Calculations on intermetallic Na₂PtBe [P6₃/mmc, no. 194] with r2SCAN+rVV10 yield a mean atomic volume of 23.1 Å³/atom. With r2SCAN+rVV10, we obtain for hexagonal SrNiO3 [P63/mmc] a mean atomic volume of 11.7 Å³/atom.